Simulation summary

Compound  Space group  Method  Result
Cs$_{8}$Cu$_{16}$PdV$_{7}$Se$_{32}$  P1  r²SCAN+rVV10  volume 25.8 Å³ per atom
Ag$_{2}$MgGeTe$_{4}$  I$\bar{4}$  G0W0 from r²SCAN (with r²SCAN's spin-orbit coupling added)  calculated least direct gap by G0W0 with spin-orbit coupling 1.03 eV; calculated excess of the least direct gap over the band gap by G0W0 with spin-orbit coupling 0.00 eV
Ta2V3Si  P63/mmc  r2SCAN  volume 14.6 Å³ per atom
WS2  P63/mmc  HSE06+D3  net moment 0.00 μB per atom